Simulation summary

Crystal & System & Functional & Remark & Reaction energy of ligand uptake [eV] \\
\hline
α-AlF$_{3}$ (01$\bar{1}$2) surface with one additional AlF$_{3}$ unit on it & reaction Al(py)* + pyridine(g) → Al(py)2* (py = pyridine) at the added Al atom (originally bonded to 5 F), periodic surface cell, 1.92 nm² in area & RPBE//r2SCAN+rVV10 & not checked against measurements; a state may be metastable; crowded by its periodic images & -0.78 \\
amorphous HfO$_{2}$ with 6.7 F/nm² & reaction Hf(HCOO)* + F* + HCOOH(g) → Hf(HCOO)2* + HF(g) at a top Hf atom (originally bonded to 5 F and 1 O), periodic surface cell, 1.19 nm² in area & r2SCAN+rVV10 & not checked against measurements; one patch of a glass that a learned potential made; the surface is metastable, as it has a lower form & -0.61 \\
fluorinated α-Al$_{2}$O$_{3}$(0001) with 10.2×10¹⁴ F/cm² & reaction Al* + F* + HI(g) → AlI* + HF(g) at a top Al atom (originally bonded to 3 F and 3 O), after surface restructuring, in a cell of 1.37 nm² & RPBE//r2SCAN+rVV10 & not checked against measurements; the starting site has a lower form; the surface has many rebuilt forms, and lower ones may exist & 0.57 \\
HfF$_{4}$ (100) & reaction Hf(hfac)3* + F* + Hhfac(g) → Hf(hfac)4* + HF(g) at a top Hf atom (originally bonded to 6 F), periodic surface cell, 1.52 nm² in area & RPBE//r2SCAN+rVV10 & not checked against measurements; a state may be metastable; crowded by its periodic images & -0.42 \\